[PW91] F2 Hf1 N2 V1 in #6: density of states within about 0.2 eV of the Fermi level = 0.385 states/eV per atom, spin polarisation near the Fermi level = 100 %, largest spin moment on one atom = 0.976 μB
[RPBE] Ge1 I3 Rb1 in #221: Poisson's ratio (Hill average) = 0.262, longitudinal speed of sound in a polycrystal = 2.632 km/s, transverse speed of sound in a polycrystal = 1.494 km/s, elastic Debye temperature = 137.7 K
[LAK] ordered Hf0.25Ti0.75Si in #11, P21/m order with 30% unlike pairs: calculated band gap = 0.00 eV
[DFT (r2SCAN)] CTi2O6 in C222 (remark: doubtful: it includes the strain energy of another functional's geometry): formation energy = -2.46 eV per atom
[PBE+U] Eu2 Mo2 Ni15 in #166: largest spin moment on one atom = 6.680 μB
[GFN1-xTB (tight binding)] Ga3 N1 O3 in #176, +1% biaxial strain in the (0001) plane: energy relative to the unstrained cell = 1.654 meV/atom, mean in-plane stress, positive in tension = 1.848 GPa
[LDA+SOC] Hf2 Se3 Te3 Zr1 in #156, -1% biaxial strain in the (0001) plane: calculated band gap = 0.00 eV
[PBE+D3(BJ)] P-AuBr, -4.5% uniaxial strain along [100] (remark: without LO-TO splitting): highest zone-center phonon frequency = 239 cm⁻¹